crystal	space group	system	method	remark	surface energy [J/m2]
aluminium iodate(11-21) slab	P63	-	DFT (r2SCAN)	-	0.65
anticotunnite sodium monosulfide(011) slab	-	-	r2SCAN+rVV10	-	0.49
Ge1 Pd5(20-3) slab	C2/m	-	DFT (r2SCAN)	-	1.54
Bi1 O4 Sc1(11-1) slab	P2/c	-	r2SCAN+rVV10	-	1.38
Pr1 Rb1 Te4(001) slab	P4/nbm	-	r2SCAN+rVV10	may be polar	0.63
S4 Sc2 Y1(130) slab	Cmcm	-	DFT (r2SCAN)	-	0.70
Cu1 Pr2 Rh2(11-1) slab	C2/c	-	DFT (r2SCAN)	-	1.12
Fe1 O6 Sb1 Zr1(021) slab	P21/c	-	DFT (r2SCAN)	-	1.26
Hf2 O1 Zr1(110) slab	Cc	-	DFT (r2SCAN)	-	2.09
Cu2 Ge1 S2 Te2 Zn1(100) slab	C2	-	r2SCAN+rVV10	-	0.52
Nb12O29	C2/m	(001) surface	DFT (r2SCAN)	-	0.58
NaSr3NbO6	R-3c	(01-12) surface	r2SCAN+rVV10	-	1.25
Al2 Hf1 Zn1(112) slab	Cmcm	-	DFT (r2SCAN)	-	1.39
Al2 Br1 Ga1 Na4 O12 Si3(100) slab	Cc	-	DFT (r2SCAN)	perhaps lowered by a distortion	1.12
tin ditelluride(01-13) slab	P-3m1	-	DFT (r2SCAN)	-	0.14
ordered Mg0.125Zn0.875O(11-20) slab	P3m1	-	DFT (r2SCAN)	-	1.21
Cu2 Se3 Si1(11-2) slab	Cc	-	r2SCAN+D4	-	0.56
Ca1 Mn1 O4 Sn1(001) slab	Pmc21	-	r2SCAN+U	may be polar	1.23
Y2Ti2Co15	R-3m	(11-23) surface	DFT (r2SCAN)	-	2.10
C1b MnPtSb(110) slab	-	-	DFT (r2SCAN)	-	1.12
Mn1 O4 Sc2(100) slab	Fd-3m	-	DFT (r2SCAN)	-	1.29
ordered InTe0.5Se0.5(11-20) slab	R3m	-	DFT (r2SCAN)	-	0.51
As3 Cu1 Sn2(001) slab	Cc	-	DFT (r2SCAN)	-	0.66
Br1 F3 Rb1 Sb1(-211) slab	P-1	-	r2SCAN+rVV10	-	0.26
huntite-type erbium aluminium borate(01-12) slab	-	-	DFT (r2SCAN)	-	1.74
Cs2 O1 Rb2(101) slab	Pbam	-	r2SCAN+rVV10	perhaps lowered by a distortion	0.09
Hf1 N2 Zn1(011) slab	Pna21	-	DFT (r2SCAN)	may be polar	1.93
Pd2 Te1(210) slab	Pnma	-	r2SCAN+rVV10	-	0.72
N2 Ta1 Y1(112) slab	Pnma	-	DFT (r2SCAN)	-	1.69
Al7 Cu2 Y3(0001) slab	R-3m	-	DFT (r2SCAN)	-	1.54
B1 Ga3 Ti5(0001) slab	P63/mcm	-	DFT (r2SCAN)	-	2.05
double perovskite La2NiTiO6(010) slab	-	-	r2SCAN+U	-	1.27